Computed values

We ran PBEsol on Na₂LaYTe₃S (space group Pm) and found that its electron effective mass is 0.47 m₀. We ran HSE06 on In₄AsPSb₂ (space group I4̄) and found that its electron effective mass is 0.03 m₀. When In₆Ga₃BP₄As₆ (space group C2) is calculated with r2SCAN, the electron effective mass is 0.06 m₀. When Na₂Li₂PbSb₂ (space group R3̄m) is calculated with PBEsol (remark: doubtful), the electron effective mass is 0.18 m₀. We ran optB88-vdW on InGa₂S₂Se (space group Cm) and found that its electron effective mass is 0.27 m₀. We ran LDA on Na₂In₂AsP (space group P1̄) (remark: doubtful: the gap is so narrow that the bands may be inverted) and found that its electron effective mass is 0.09 m₀. We ran PBEsol on TlLaInCuCl₆ (space group R3) and found that its electron effective mass is 0.78 m₀. We ran r2SCAN+rVV10+SOC on Ge4SSe2Te (space group Pm) and found that its electron effective mass is 0.25 m₀. When lanthanum aluminum oxide (space group Imma) is calculated with r2SCAN, the electron effective mass is 0.62 m₀. When TeP2O6ClF (space group P3) is calculated with r2SCAN+D3(BJ), the electron effective mass is 1.18 m₀. When InAl₄Sb₅ (space group Imm2) is calculated with r2SCAN (remark: doubtful), the electron effective mass is 0.29 m₀. When Li₅AgV₂S₆Se₂ (space group Cm) is calculated with PBEsol, the electron effective mass is 2.30 m₀. We ran r2SCAN+D3(BJ) on a nanosheet of Sn₂S₃Se (space group Cm) (2 layers thick) (remark: doubtful) and found that its electron effective mass is 0.38 m₀. We ran r2SCAN+D3(BJ) on Te₂As₂S (space group R3̄m) and found that its electron effective mass is 0.11 m₀. We ran r2SCAN+rVV10 on B3 beryllium telluride and found that its electron effective mass is 0.35 m₀. When HfZr4SSe9 (space group Cm) is calculated with rev-vdW-DF2 (remark: doubtful: the gap is so narrow that the bands may be inverted), the electron effective mass is 0.44 m₀.